Calculated properties

r2SCAN gives K4CuBr5 [R3m] an E_form of -1.55 eV per atom.

r2SCAN+D3(BJ) predicts that Ag3ScGa2Se6 [I-4] (remark: doubtful: it includes the strain energy of another functional's geometry) has an E_form of -0.71 eV per atom.

GAM gives NaCl-type gallium(III) phosphide a calculated band gap of 0.00 eV. When GaP (F-43m) is measured, the band gap is 2.25 eV (p-type).

r2SCAN-L predicts that Mg2Sn3ZnO6 [Pm] has a median of the energy distribution of optical transitions of 5.027 eV.

HSE06 gives HgZn4SeTe4 [Cm] (at a pressure of 1.5 GPa) a calculated Eg (direct) of 1.461 eV.

PBEsol+D3(BJ)+SOC gives SrCaAu2Ga2 [P-3m1] (-3% uniaxial deformation along [0001]) a calculated band gap of 0.00 eV.

MACE-MPA-0 (machine-learned potential) predicts that Ti3Co13 [P-6m2] has a VRH shear modulus G of 73.57 GPa, a Young's modulus E in the Hill approximation of 193.4 GPa, an elastic modulus C11 of 289.2 GPa, an elastic modulus C12 of 146.9 GPa, an elastic modulus C13 of 98.11 GPa and an elastic modulus C33 of 303.5 GPa.

r2SCAN predicts that NaBiTi2O6 (NBT) [R3] ((0001) biaxial strain, ε∥ = +2.4%, ε⊥ = 0) (remark: doubtful) has a CBM effective mass of 1.19 m0.

HSE06 predicts that Hf2Zr4RuSn2 [Amm2] has an E_form of -0.50 eV per atom.

MACE-MPA-0 (machine-learned potential) gives Pt2NiCoAl6 [P3m1] an elastic modulus C44 of 81.70 GPa, a Hill-averaged Poisson ratio of 0.295, a longitudinal wave speed cL in a polycrystal of 5.828 km/s, a shear sound speed (polycrystalline) of 3.144 km/s and a Debye temperature (elastic) of 423.0 K.

LDA gives ZrSn3S7Te [P3m1] (-1.6% uniaxial deformation along [1-100]) a density of electronic states g(E) within roughly 0.4 eV on either side of the Fermi level of 0.170 states/eV per atom.

rev-vdW-DF2 gives ZrMo2O8 [P-3m1] an E_form of -2.53 eV per atom.

PBEsol gives CdIn2Se4 (cadmium indium selenide) [P-42m] (using the MgIn2Se4 cell parameters) a B0 of 35 GPa.

PBEsol+SOC predicts that WCr2PtC [P4/mmm] ((001) plane strained biaxially by +0.5%) has a net magnetization of 0.00 μ_B/atom.

r2SCAN predicts that Fe4IrCoSi2 [P-4m2] has a shear sound speed (polycrystalline) of 3.103 km/s and a Debye temperature (elastic) of 458.4 K.

SevenNet-l3i5 (machine-learned potential) predicts that SrLa2HfO6 [R-3] has a volume of 16.3 A^3/atom.